optB88-vdW gives orthorhombic cesium thallium potassium sulfide CsTlK2S2 (Pmn21) (remark: doubtful: the cell and its end members may not have kept one structure) an energy of mixing from CsKS and TlKS in the Pnma structure of 0.730 meV/atom.
PBEsol predicts that Cs3TlK4S4 (Pm) (remark: doubtful: the cell and its end members may not have kept one structure) has an energy of mixing from CsKS and TlKS in the Pnma structure of 19.63 meV/atom.